Simulation summary

LiHgAs2O6 (R-3) by r²SCAN+rVV10 => magnetic moment 0.0 μB/atom
KMgH3 (Pm-3m) by the Bethe-Salpeter equation (on r²SCAN's bands) => BSE binding energy of the lowest singlet exciton 0.765 eV, first bright exciton energy above S1 0.000 meV, total oscillator strength of the lowest bright exciton 43.03 per nm³, lowest bright exciton oscillator strength for optimally polarised light 43.0 per nm³, exciton singlet–triplet splitting 597.3 meV
YAg2ScF12 (P-1) by DFT (r2SCAN) => density 4.20 g/cc, formation energy with respect to competing phases 36 meV per atom, atomisation energy per atom 4.26 eV/atom
LiTaMoO6 (P31c) by DFT (r2SCAN) => volume 11 Å^3/atom
YbAuCd (P-62m) by PET-OMat => thermal pressure coefficient at 300 K from a machine-learning potential 3.04 MPa/K
Pt2CuZn (P4/mmm) by DFT-PBEsol => ΔEf -0.4 eV/atom
cubic perovskite RbTaO3 by hybrid DFT (HSE06) => ΔEf -2.6 eV/atom
ScWTcOs (F-43m) by phonons alone in PBEsol, at 300 K => electron mean free path at 300 K 43.2 nm
Li6BeO4 (P4_2/nmc) by DFT (r2SCAN) => volume 8 Å^3/atom
LiTi2Al5 (P4/mmm) by DFT-PBE => density 3.15 g/cc, formation energy with respect to competing phases 21 meV per atom, atomisation energy per atom 4.02 eV/atom, DOS at EF 0.34 per eV per atom
LiPO3 (Cc) by r²SCAN+rVV10 (remark: without LO-TO splitting) => top zone-centre optical mode 1269 cm^-1
SrAl2As2 (R-3m) by DFT (r2SCAN) => volume 25 Å^3/atom
Tl2TeCl6 (Fm-3m) by r²SCAN+rVV10 => effective mass of electrons 0.54 m_0
Mn2AuZn (Fm-3m) by DFT (r2SCAN) => volume 15 Å^3/atom
Ni3CdInS2 (R-3m) by DFT (r2SCAN) => density 6.88 g/cc, atomisation energy per atom 3.79 eV/atom, DOS at EF 0.40 per eV per atom
TaMoSe3Cl (P3m1) by hybrid DFT (HSE06) => calculated lowest direct bandgap 1.18 eV
Li5Ir2AlSi2 (R-3m) by DFT-PBE => magnetic moment 0.0 μB/atom
PbBrCl (Pmn21) by DFT (r2SCAN) => density 5.60 g/cc
SnICl (Imma) by r²SCAN+rVV10 => ΔEf -0.8 eV/atom
Ca3H(BH4)2As (P2_1) by hybrid DFT (HSE06) => calculated electronic band gap 2.5 eV
NaCu4Sb2 (R-3m) by DFT (r2SCAN) => magnetic moment 0.0 μB/atom
InSe (I4/mcm) by DFT (r2SCAN) => density 5.69 g/cc, formation energy with respect to competing phases 114 meV per atom, atomisation energy per atom 3.03 eV/atom [experimental value: InSe (phase not stated): density 5.55 g/cm³]
Sr3CaTl12 (Im-3m) by DFT (r2SCAN) => density 9.63 g/cc, formation energy with respect to competing phases 24 meV per atom, atomisation energy per atom 2.33 eV/atom, DOS at EF 0.56 per eV per atom
NaPtZn (P4/nmm) by DFT (r2SCAN) => magnetic moment 0.0 μB/atom
HfZr2N4 (R-3m) by r²SCAN+rVV10 (remark: without LO-TO splitting) => top zone-centre optical mode 697 cm^-1
PdAgZn2 (Fm-3m) by DFT (r2SCAN) => hyperbolic window width ΔE 0.00 eV, C* 40, L* 95, redness (a*) -8, colour coordinate b* 39, minimum ħω_p over polarizations 9.03 eV
Ba2TaNb4O9 (P4/mmm) by PBEsol, Reuss's bound at 300 K => BR (300 K, PBEsol) 187.9 GPa
rock-salt NaF (Fm-3m) by hybrid DFT (HSE06) => calculated electronic band gap 8.6 eV [experimental value: band gap 11.5 eV]
AlOI (Pca2_1), gap: G0W0, wavelength: 230, thickness: 500 by r²SCAN+rVV10 with independent particles and G0W0's gap, where absorption reaches 1 per μm => optical absorption edge taken at α = 1 μm⁻¹ 4.59 eV
Li4SrN2 (I4_1/amd) by hybrid DFT (HSE06) => calculated electronic band gap 1.8 eV
Li(NH3)I (Cmc2_1) by rev-vdW-DF2 => ΔEf -0.7 eV/atom
wurtzite LiBr (P63mc) by hybrid DFT (HSE06) => calculated electronic band gap 6.2 eV [experimental value: LiBr (Fm-3m): band gap 7.9 eV]